DFT results

NH2NH adsorbed on Rh(111) precovered with 1.9 (Cp) per nm², 1.57 nm² cell by rev-vdW-DF2 (remark: this method missed its lab check on clean surfaces) -> formation energy (against NH3(g) and H2(g)) 0.78 eV
CHCNH/Pt(111) by RPBE//rev-vdW-DF2 (remark: the same calculation in rev-vdW-DF2 missed its lab check) -> formation energy (against CH4(g), NH3(g) and H2(g)) 3.72 eV
interstitial oxygen near the interface between amorphous Al2O3 and bixbyite In2O3(001), 0.4 Å into the amorphous Al2O3 from interface 2, bonded to 2 Al + 1 In at charge +2, bonded to 4 Al at charge -2, Fermi level at the VBM of bixbyite In2O3, against O2 molecules by HISS (remark: one site in one model; the defect moves or rebonds away from this site; a lower state of another sort isn't counted; not checked against measurements) -> formation energy (charge +2) -1.21 eV
adsorbed CCHC on Ir(111) with preadsorbed O at 5.8 atoms/nm², 1.03 nm² cell by r²SCAN+rVV10//rev-vdW-DF2 (remark: the same calculation in rev-vdW-DF2 missed its lab check on clean surfaces) -> formation energy (against CH4(g) and H2(g)) 4.73 eV, change in adsorption energy from the clean surface (positive if weaker) 0.66 eV
Cu(acac) adsorbed on Al/Cu-terminated η2-CuAl(001) (axes b < c < a), acac: acetylacetonate by RPBE//rev-vdW-DF2 (remark: the same calculation in rev-vdW-DF2 missed its lab check) -> formation energy (against Cu(s), CH4(g), H2O(g) and H2(g)) 5.50 eV
interstitial H in amorphous In2O3 (in cells of 150 atoms), mean over sites, Fermi level at the conduction band minimum, against ½H2 by DD-PBE0 (remark: a learned potential made the glass; not checked against measurements; some of its traps are shallow in r2SCAN, and may ionise in a larger cell) -> formation energy (charge -1) 1.09 eV
interstitial O2 in amorphous In-Zn-O (In:Zn = 2:1), at a site beside a void where it rests at charge 0 as a triplet O2 molecule, with O bonded to Zn at 2.45 Å, and O bonded to In at 2.59 Å, Fermi level at the conduction band minimum, against O2 gas by DFT-HSE06 (remark: a learned potential made the glass; not checked against measurements, and a related check on crystals missed; without dispersion; one site in one model) -> formation energy (charge -2) 1.19 eV
CH2 adsorbate on Ru(0001) with a preadsorbed Me-amd density of 3.1 nm⁻², 1.59 nm² cell, Me-amd: N,N'-dimethylacetamidinate by RPBE//rev-vdW-DF2 (remark: the same calculation in rev-vdW-DF2 missed its lab check on clean surfaces) -> formation energy (against CH4(g) and H2(g)) 1.26 eV
Hf(NH2)CpCl2 adsorbed on Hf/N-terminated HfN(100) by rev-vdW-DF2 (remark: this method missed its lab check) -> formation energy (against Hf(s), CH4(g), HCl(g), NH3(g) and H2(g)) -2.38 eV
As vacancy near the HfO2/Ga-terminated GaAs(001) interface, 7.6 Å into the GaAs from interface 1, the upper cation-terminated (001) face of GaAs against HfO2, at a site bonded to 4 Ga, Fermi level at the VBM of GaAs, against grey As by DFT-HSE06 (remark: one site in one model; includes a wider rearrangement of the stack; not checked against measurements) -> formation energy (charge -2) 5.51 eV
adsorbed CHOH on Mo(321) with preadsorbed CH2CHCH2 at 2.7 per nm², 1.11 nm² cell by optB88-vdW//rev-vdW-DF2 (remark: the same calculation in rev-vdW-DF2 missed its lab check on clean surfaces) -> formation energy (against CH4(g), H2O(g) and H2(g)) 1.04 eV, change in adsorption energy from the clean surface (positive if weaker) 0.11 eV
CH3CH(CH3)NCHCH adsorbed on the Al-terminated Ni2Al3(10-11) surface by rev-vdW-DF2 (remark: this method missed its lab check) -> formation energy (against CH4(g), NH3(g) and H2(g)) 2.74 eV
substitutional aluminum on the silicon site in the vicinity of the polar-face 4H-SiC/SiO2 interface, 1.4 Å into the 4H-SiC from interface 2, the C face, (000-1), of 4H-SiC against SiO2, at a site bonded to 4 C, Fermi level at the VBM of 4H-SiC, against fcc Al and Si by DFT-r2SCAN (remark: one site in one model; includes a wider rearrangement of the stack; not checked against measurements) -> formation energy (charge +1) 2.87 eV
single H₂O (molecular or dissociated into 2 OH) in a-InGaO (In:Ga = 2:1), mean over sites beside voids, Fermi level at the conduction band minimum, against water vapour by DD-PBE0 (remark: a learned potential made the glass; not checked against measurements, and a related check on crystals missed; without dispersion) -> formation energy (charge 0, as two hydroxyls) -0.89 eV, formation energy (charge 0, as a whole molecule) -0.27 eV
RhCl adsorbed on the mixed aluminum/rhodium-terminated (110) face of RhAl already covered with 5.9 Al(CH3) species per square nanometer, 1.01 nm² cell by r²SCAN+rVV10//rev-vdW-DF2 (remark: the same calculation in rev-vdW-DF2 missed its lab check on clean surfaces) -> formation energy (against Rh(s), HCl(g) and H2(g)) -1.48 eV, change in adsorption energy from the clean surface (positive if weaker) -1.23 eV
interstitial H near the interfaces of the HfO2/SiO2 stack on Si(001), 1.4 Å into the amorphous SiO2 from interface 1, the upper (001) face of Si against SiO2, bonded to 2 Si at charge +1, bonded to 1 Si at charge -1, Fermi level at the VBM of Si, against H2 molecules by HISS (remark: one site in one model; its depth differs with its charge; not checked against measurements) -> formation energy (charge +1) 0.35 eV